First-principles data

When a Se self-interstitial (Seᵢ) in Cd₂OSe (I4̄2d) is calculated with r2SCAN with HSE06 band edges (remark: further charges may be stable), the trap level E_t − E_v (+2/+4) is 0.02 eV, the trap depth E_c − E_t (+2/+4) is 0.81 eV, the trap level E_t − E_v (0/+2) is 0.66 eV and the trap depth E_c − E_t (0/+2) is 0.17 eV. We ran r²SCAN on the C-Bi pair (Cᵢ–Bi_Si) in c-silicon (remark: the host may rearrange around Bi_Si–C_i(0); the host may rearrange around Bi_Si–C_i(-1)) and found that its acceptor ionization energy (-1/0) is 0.60 eV. We ran HSE on a Ga-on-Cu antisite (GaCu) in CuGaOS (P2₁/c) (remark: further charges may be stable) and found that its trap level E_t − E_v (0/+2) is 0.54 eV and its trap depth E_c − E_t (0/+2) is 0.79 eV. When an Al atom occupying a Ge lattice site (AlGe) in barium orthogermanate (Ba₂GeO₄) (P2₁/c) is calculated with HSE, the acceptor ionization energy (-1/0) is 1.31 eV and the trap depth E_c − E_t (-1/0) is 4.51 eV. We ran HSE on a Be-on-B antisite (BeB) in B₂BeNa₂O₅ (C2/c) (remark: further charges may be stable) and found that its acceptor ionization energy (-1/0) is 1.73 eV and its trap depth E_c − E_t (-1/0) is 5.03 eV. When a Li atom occupying a Hg lattice site (LiHg) in HgSe₃Zn₂ (Cc) is calculated with r2SCAN+rVV10 with HSE06 band edges, the acceptor ionization energy (-1/0) is 0.04 eV and the trap depth E_c − E_t (-1/0) is 1.40 eV. We ran r²SCAN on the vacancy-Zn pair (VGa–ZnGa) in zinc-blende gallium(III) arsenide (F4̄3m) (remark: Zn_Ga–v_Ga(0) can rearrange into a lower defect; the host may rearrange around Zn_Ga–v_Ga(0); the host may rearrange around Zn_Ga–v_Ga(-1); Zn_Ga–v_Ga can rearrange into a lower defect) and found that its acceptor ionization energy (-1/0) is 0.12 eV. When a N atom occupying a C lattice site (NC) in beryllium carbide (Be₂C) (Fm3̄m) is calculated with HSE, the trap level E_t − E_v (0/+1) is 1.89 eV and the donor ionization energy (0/+1) is 0.02 eV. When the S vacancy (VS) in LaPS (Pnma) (site 4c at 0.01 0.25 0.31) is calculated with r2SCAN with HSE06 band edges, the trap level E_t − E_v (+1/+2) is 0.67 eV, the trap depth E_c − E_t (+1/+2) is 0.07 eV, the trap level E_t − E_v (0/+1) is 0.72 eV and the donor ionization energy (0/+1) is 0.02 eV. We ran r2SCAN with HSE06 band edges on a samarium substitutional on copper in rhombohedral Cu4 S16 Zr7 (R3m) (Wyckoff position 3a (0, 0, 0.29)) (remark: further charges may be stable; 4f levels left out) and found that its trap level E_t − E_v (+1/+2) is 1.06 eV, its trap depth E_c − E_t (+1/+2) is 0.03 eV, its trap level E_t − E_v (0/+1) is 1.08 eV and its donor ionization energy (0/+1) is 0.01 eV. We ran DD-RSH-CAM on a N-on-In antisite (NIn) in Ga₃InN₄ (P3m1) and found that its trap level E_t − E_v (+1/+2) is 0.65 eV, its trap depth E_c − E_t (+1/+2) is 1.44 eV, its trap level E_t − E_v (0/+1) is 1.76 eV and its donor ionization energy (0/+1) is 0.33 eV. We ran r2SCAN with HSE06 band edges on an Al atom occupying a Sn lattice site (AlSn) in Ca₂O₁₀Si₂SnTi (P1̄) and found that its trap level E_t − E_v (0/+1) is 0.87 eV, its donor ionization energy (0/+1) is 4.18 eV, its acceptor ionization energy (-1/0) is 1.40 eV and its trap depth E_c − E_t (-1/0) is 3.65 eV. We ran HSE on the vacancy-C pair (VO–CO) in alpha-quartz silicon dioxide (remark: C_O–v_O(0) has rearranged away from the named sites; C_O–v_O(-1) has rearranged away from the named sites) and found that its acceptor ionization energy (-1/0) is 4.38 eV and its trap depth E_c − E_t (-1/0) is 3.40 eV. When a P-on-Zn antisite (PZn) in chalcopyrite-type zinc silicon phosphide is calculated with r2SCAN with HSE06 band edges, the trap level E_t − E_v (+2/+3) is 0.15 eV, the trap depth E_c − E_t (+2/+3) is 1.83 eV, the trap level E_t − E_v (+1/+2) is 0.60 eV, the trap depth E_c − E_t (+1/+2) is 1.39 eV, the trap level E_t − E_v (0/+1) is 1.31 eV and the donor ionization energy (0/+1) is 0.68 eV. When a Pb atom occupying a Bi lattice site (PbBi) in BiSb₃Se₆ (P2₁/m) is calculated with DD-RSH-CAM (remark: further charges may be stable), the trap level E_t − E_v (-1/+1) is 0.01 eV and the trap depth E_c − E_t (-1/+1) is 0.75 eV. When an O atom occupying a S lattice site (OS) in beta-mercuric sulfide is calculated with HSE, the trap level E_t − E_v (+1/+2) is 0.38 eV, the trap depth E_c − E_t (+1/+2) is 0.01 eV, the trap level E_t − E_v (0/+1) is 0.39 eV and the donor ionization energy (0/+1) is 0.00 eV. When an As atom occupying a Ge lattice site (AsGe) in GST124 (GeSb₂Te₄) (R3m) is calculated with HSE, the trap level E_t − E_v (0/+1) is 0.40 eV and the donor ionization energy (0/+1) is 0.00 eV. We ran DD-RSH-CAM on the Te vacancy (VTe) in I₃RhTe₆ (R3̄c) (remark: further charges may be stable) and found that its trap level E_t − E_v (+1/+2) is 0.30 eV, its trap depth E_c − E_t (+1/+2) is 1.16 eV, its trap level E_t − E_v (0/+1) is 0.64 eV, its donor ionization energy (0/+1) is 0.82 eV, its trap level E_t − E_v (-2/0) is 1.39 eV and its trap depth E_c − E_t (-2/0) is 0.08 eV. We ran r2SCAN+rVV10 with HSE06 band edges on Cl vacancy in C21H14BrClN2 (P-1) and found that its acceptor ionization energy (-1/0) is 3.38 eV and its trap depth E_c − E_t (-1/0) is 0.63 eV. When a Ba atom occupying a Tl lattice site (BaTl) in I₅Rb₃Tl₂ (C2/m) is calculated with r2SCAN+rVV10 with HSE06 band edges, the trap level E_t − E_v (0/+1) is 3.68 eV and the donor ionization energy (0/+1) is 0.13 eV. When a Mg atom occupying a Sc lattice site (MgSc) in Al₃N₄Sc (Cm) is calculated with HSE, the trap level E_t − E_v (0/+1) is 0.06 eV, the donor ionization energy (0/+1) is 4.97 eV, the acceptor ionization energy (-1/0) is 0.93 eV and the trap depth E_c − E_t (-1/0) is 4.09 eV. We ran HSE on an Y-on-Zr antisite (YZr) in CaO₆Y₂Zr (R3) (remark: further charges may be stable) and found that its trap level E_t − E_v (0/+1) is 0.10 eV, its donor ionization energy (0/+1) is 6.13 eV, its acceptor ionization energy (-1/0) is 0.81 eV and its trap depth E_c − E_t (-1/0) is 5.42 eV. When a W atom occupying a Zr lattice site (WZr) in baddeleyite (zirconium dioxide) is calculated with PBE0, the trap level E_t − E_v (+1/+2) is 3.30 eV, the trap level E_t − E_v (0/+1) is 3.88 eV and the acceptor ionization energy (-1/0) is 5.19 eV. When a K atom occupying a Ba lattice site (KBa) in barium pentatitanate (BaTi₅O₁₁) (P2₁/c) is calculated with DD-RSH-CAM, the trap level E_t − E_v (+2/+3) is 1.78 eV and the trap depth E_c − E_t (+2/+3) is 3.75 eV. When N on O's site in Ruddlesden-Popper Sr2SnO4 (I4/mmm) (site 4c at 0 0.5 0) is calculated with HSE, the acceptor ionization energy (-1/0) is 2.00 eV and the trap depth E_c − E_t (-1/0) is 2.51 eV. When a vanadium atom occupying a W lattice site in Ba₃O₉W₂ (R3̄c) is calculated with HSE (remark: further charges may be stable), the trap level E_t − E_v (0/+1) is 1.22 eV, the donor ionization energy (0/+1) is 3.79 eV, the acceptor ionization energy (-1/0) is 1.22 eV, the trap depth E_c − E_t (-1/0) is 3.79 eV, the trap level E_t − E_v (-2/-1) is 4.03 eV and the trap depth E_c − E_t (-2/-1) is 0.98 eV. We ran HSE on a Cl atom occupying an O lattice site (Cl_O) in zircon-type lanthanum vanadate and found that its trap level E_t − E_v (0/+1) is 2.81 eV and its donor ionization energy (0/+1) is 1.77 eV. We ran HSE on Li at an interstitial site (Liᵢ) in α-potassium hydrogen difluoride (I4/mcm) and found that its trap level E_t − E_v (0/+1) is 9.18 eV and its donor ionization energy (0/+1) is 0.22 eV. When the Ag vacancy (VAg) in Ag₂In₂Se₃Te (C2) is calculated with r2SCAN+rVV10 with HSE06 band edges, the acceptor ionization energy (-1/0) is 0.05 eV and the trap depth E_c − E_t (-1/0) is 0.88 eV. We ran r²SCAN on the Nb-Al pair (NbTi–AlTi) in anatase (titania) and found that its trap level E_t − E_v (0/+1) is 0.06 eV. We ran HSE on a Zr atom occupying a Sb lattice site (ZrSb) in trigonal antimony triiodide (remark: further charges may be stable) and found that its trap level E_t − E_v (-1/+1) is 1.82 eV, its trap depth E_c − E_t (-1/+1) is 0.80 eV, its trap level E_t − E_v (-2/-1) is 2.06 eV, its trap depth E_c − E_t (-2/-1) is 0.55 eV, its trap level E_t − E_v (-3/-2) is 2.36 eV and its trap depth E_c − E_t (-3/-2) is 0.25 eV. When a samarium substitutional on indium in monoclinic In2 Li2 Se6 Si1 (Cc) (Wyckoff position 4a (0.34, 0.07, 0.01)) is calculated with r2SCAN+rVV10 with HSE06 band edges (remark: 4f levels left out), the trap level E_t − E_v (0/+1) is 0.25 eV and the donor ionization energy (0/+1) is 2.20 eV.